Computed values

Sr₂AgBi (P4/mmm, tetragonal) by r2SCAN+rVV10 → zz component of the Sr electric-field-gradient tensor in its principal axis system 2.78 ×10²¹ V/m², quadrupole asymmetry parameter for strontium 0.60, Sr quadrupolar coupling constant CQ (absolute value) 20.5 MHz, highest NQR transition frequency for Sr 3.32 MHz, zz component of the Ag electric-field-gradient tensor in its principal axis system -3.72 ×10²¹ V/m², quadrupole asymmetry parameter for silver 0.00